First-principles data

Ru36Al54C10 (amorphous), melt-quenched by r²SCAN on PBEsol geometries (remark: some light atoms bonded to each other; not fully relaxed; a learned potential made the glass) => approximate relative weight of Ru states in the projected DOS at EF 88 %, approximate relative weight of Al states in the projected DOS at EF 9 %, approximate relative weight of C states in the projected DOS at EF 3 %
copper (Fm-3m, cubic), niobium atoms randomly occupying copper lattice sites, 12.0 per 100 lattice sites by r²SCAN on PBEsol geometries => rough proportion of the projected density of states (PDOS) at the Fermi energy due to copper 62 %, rough proportion of the projected density of states (PDOS) at the Fermi energy due to niobium 38 %